When monoclinic ordered TcAlGe0.5Si0.5 (space group Pc) (compare: mixture) is calculated with BEEF-vdW against the same mixture, the E(compound) − E(competing-phase mixture) in BEEF-vdW is 27 meV atom⁻¹.
We ran BEEF-vdW against the same mixture on orthorhombic chromium trioxide (space group Ama2) (compare: mixture) and found that its E(compound) − E(competing-phase mixture) in BEEF-vdW is -222 meV atom⁻¹.